Simulation summary

Mg$_4$Te$_3$Se (space group P$\bar{4}$m2) by derived from our DFT code (HSE06), and from the study of doping limits (r²SCAN+rVV10, against HSE06's band edges) => separation of the n-type and p-type Fermi-level pinning energies 3.11 eV
AgLu$_2$KS$_4$ (space group R3m) by r²SCAN, averaged at 300 K => avg. m$_h$* 0.99 mₑ
LiMgH3 (space group R32) by HSE06 hybrid DFT => calculated lowest direct bandgap 5.34 eV
AlGa$_2$InSb$_4$ system at a strain level of +1.4 percent by VASP (HSE06, coarse mesh) => second-order radiative rate coefficient B 0.896 10⁻¹⁰ cm³/s, log10 of the direct Auger recombination coefficient for holes -28.56 cm⁶/s, intervalley separation from Γ to the lowest X or L valley 0.137 eV
Si: silicon with 1 As added and 2 Si removed, structure 53f05a by our DFT code (PBEsol) => energy relative to the initial configuration -0.74 eV
BiCaO$_2$Br (space group Cmmm) by DFT (PBEsol) => volume per atom 19.4 A^3/atom
Chevrel Mo$_3$Se$_4$ by r²SCAN+rVV10 => enthalpy of formation -0.59 eV per atom
PdMgLi (space group Cmmm), spin polarisation off by r2SCAN meta-GGA => enthalpy of formation -0.47 eV per atom
Cu2ScS2 (space group P-3m1), (01-11) surface by r²SCAN+rVV10 => surface energy 0.36 J m⁻²
HfNI (space group Pmmn), (001) surface by rev-vdW-DF2 => ionization potential 5.87 eV
AlGaN$_2$ (space group R3m) by HSE06+D3 => total magnetic moment per atom 0.00 μ_B/atom
rhombohedral LaOF, (0001) face by r²SCAN+rVV10 => surface energy 0.56 J m⁻²
Sr2IrTaO6 (space group C2/m), Na on Sr's site by the study of a defect (r²SCAN, against HSE06's band edges) => ΔE$_f$ of the defect at midgap under optimal growth conditions for its formation -0.61 eV
RuAcGe (space group I4$_1$md), (101) face by r2SCAN meta-GGA => surface energy 1.05 J m⁻²
NC–Si–O–Si–Cl dimers by Quantum ESPRESSO (PBE, equivalent core) => O 1s binding energy shift -0.79 eV, N 1s binding energy shift -1.47 eV, Si(2p) core-electron binding energy shift at the left atom 1.58 eV, Si 2p chemical shift for the right-hand atom 1.63 eV
Ni$_3$Ca$_2$O$_8$ (space group C2/m) by r²SCAN+U => total magnetic moment per atom 0.00 μ_B/atom
ZrRb$_2$F$_6$ (space group Immm) by r2SCAN meta-GGA => ρ$_{calc}$ 4.04 g/cm^3, cohesive energy per atom 4.99 eV per atom
Be$_3$MgLiN$_3$ (space group R$\bar{3}$m) by r2SCAN meta-GGA => total magnetic moment per atom 0.00 μ_B/atom
CaBa$_2$H$_6$ (space group P$\bar{6}$2m), element: H, temperature: 600, vacancies: 2 by PET-MAD corrected by r²SCAN, by classical dynamics (remark: the mean slope of a curved Arrhenius plot) => activation energy for H diffusion with 2% H vacancies from MD with a DFT-corrected potential 0.44 eV
Y$_8$N$_7$ (space group Fm$\bar{3}$m), compare: mixture by DFT (PBE) => equilibrium volume V$_0$ (GGA-PBE) 15.85 A^3/atom, PBE formation energy -1.578 eV per atom
NiAs-type MgTe by the study of doping limits (r²SCAN+rVV10, against HSE06's band edges) => E$_F$ − E$_V$ at the p-type doping limit -0.37 eV, n-type doping limit (E$_{CBM}$ − E$_F$) -0.55 eV
CsBa3Si4 (space group P21/m) by DFT (PBE) => calculated energy gap 0.00 eV
CaLi$_2$O$_2$ (space group P$\bar{3}$m1) by G₀W₀@r²SCAN, before the exciton => calculated E$_g$ (G0W0, no excitonic correction) 7.72 eV
Al$_3$InAs$_4$ (thickness 0.66 um, dopant conc. 1E+15 cm-3) by DFT (PBEsol) => formation energy with respect to the binary compounds 8.6 meV/atom
SiH2Me(OMe), 150 °C by PySCF (B3LYP, small basis) => transition state energy E$_{TS}$ on the oxide surface 0.99 eV, ΔE$_{rxn}$ on oxide -0.16 eV, log₁₀ of the oxide selectivity S$_{oxide}$ 4.36, log10 of the fractional coverage θ on the less reactive surface -3.88
Sr$_3$PO$_4$N (space group Fmm2), compare: mixture by PBE against the same mixture => ΔE$_{PBE}$ vs. competing-phase mixture 31 meV/atom
SrLi$_2$O$_2$ (space group P$\bar{3}$m1), V$_{\mathrm{O}}$ center by the study of a defect in DD-RSH-CAM (on r²SCAN's structures) => E$_C$ − E$_D$ of the anion vacancy (DD-RSH-CAM) 1.71 eV, distance of the deepest charge transition level from the closer band edge, calculated with DD-RSH-CAM 3.00 eV
AlCuSiTe$_4$ (space group I$\bar{4}$), gap: HSE06, wavelength: 589, thickness: 500 by r²SCAN+rVV10 with independent particles and HSE06's gap, at long wavelengths => index of refraction n(λ → ∞) at the independent-particle level 3.03, IPA birefringence Δn(0) in the static limit 0.146
Pd5Ga3 (space group Pbam) by r2SCAN meta-GGA => ρ$_{calc}$ 10.57 g/cm^3, energy above the lowest-energy combination of other phases 13 meV/atom, cohesive energy per atom 4.26 eV per atom, Fermi-level density of states 0.39 per eV per atom
TaZrScO$_6$ (space group P312) by a learned potential, which relaxed it where DFT didn't => V (MLIP-relaxed) 12.00 A^3/atom, formation energy after relaxation with a machine-learned potential only -3.496 eV per atom, energy above the convex hull after relaxation with a machine-learned potential alone 132 meV/atom
Pd$_2$Ba (space group P6/mmm), (10$\bar{1}$1) face by DFT (PBE) => surface energy 0.70 J m⁻²
MgO: MgO with 1 C, 2 O, 1 Ti and 1 H added, and 1 Mg removed, in charge state +1, structure 24feab by our DFT code (PBEsol) => energy relative to the initial configuration -9.80 eV